Computed values

Compound	Space group	Case	Theory	Result
Hf1 S8 Ti1 Zr2	Amm2	sheet, 2 layers	HSE06	calculated bandgap 1.66 eV
wurtzite zinc(II) sulfide	P63mc	neutral sulfur vacancy, under -1% of biaxial strain in the (0001) plane, 36-atom cell, Zn-rich	PBE	ΔE_f 1.84 eV